Calculated properties

Within r2SCAN molecular dynamics, the recoil ejection of OH from the surface of amorphous HfO2 with 6.7 OH per nm² (OH with 1 O-Hf bond to the surface given 6.675 eV of translational energy straight out along the normal, its O starting 0.54 Å under the highest atom, single run in a 1.19 nm² cell at 0 K) (remark: a learned potential made the glass) is found to have a vertical displacement of OH at 6.35 fs of 0.54 angstrom, a vertical displacement of OH at 13.46 fs of 1.07 angstrom, a vertical displacement of OH at 20.19 fs of 1.50 angstrom, a vertical displacement of OH at 29.11 fs of 2.01 angstrom, a vertical displacement of OH at 39.61 fs of 2.52 angstrom and a vertical displacement of OH at 51.61 fs of 3.03 angstrom.